RhNi$_{3}$Si$_{2}$ (Pmc2$_{1}$, no. 26), (010) slab, 6.9 Å film by hybrid DFT (HSE06) (remark: doubtful: it includes the strain energy of another functional's geometry) → surface energy 2.30 J m⁻²
PtCu3Zn (C2/m), (100) surface, 8.2 Å film by hybrid DFT (HSE06) (remark: doubtful: it includes the strain energy of another functional's geometry) → surface energy 1.31 J m⁻²
Hf$_{5}$TaRu$_{6}$ (Immm, no. 71), (001) slab, 13.6 Å film by DFT (r2SCAN) → surface energy 2.26 J m⁻²
Cr2Rh3Zn (P4/mmm), (101) surface, 5.7 Å film by vdW-DF-C09 (remark: doubtful: it includes the strain energy of another functional's geometry) → surface energy 2.75 J m⁻²
Ga3BN3P (P3m1), (11-20) surface, 7.9 Å film by WC (remark: doubtful: it includes the strain energy of another functional's geometry) → surface energy 1.58 J m⁻²
Mn$_{2}$Co (I4$_{1}$/amd, no. 141), (001) slab, 10.4 Å film by MACE-MPA-0 (machine-learned potential) (remark: not the ground state) → surface energy 2.35 J m⁻²
IrPd$_{2}$Sn$_{4}$ (R-3m, no. 166), (10-11) slab, 10.8 Å film by DFT (PBEsol) → surface energy 0.99 J m⁻²
Mg$_{2}$Ga (P-62m, no. 189), (10-10) slab, 13.4 Å film by PET-OMAD-S (machine-learned potential) → surface energy 0.76 J m⁻²
Mg2HgZn2Te5 (Imm2), (100) surface, 6.7 Å film by r2SCAN+rVV10 → surface energy 0.42 J m⁻²
MgCdZnTe$_{3}$ (Imm2, no. 44), (010) slab, 6.7 Å film by DFT (r2SCAN) → surface energy 0.34 J m⁻²
Rb$_{4}$KI$_{5}$ (I4/mmm, no. 139), (100) slab, 10.2 Å film by r2SCAN+SOC (remark: doubtful: it includes the strain energy of another functional's geometry) → surface energy 0.18 J m⁻²
TaN (I4$_{1}$md, no. 109), (110) slab, 17.4 Å film by DFT-LDA (remark: doubtful: it includes the strain energy of another functional's geometry) → surface energy 3.53 J m⁻²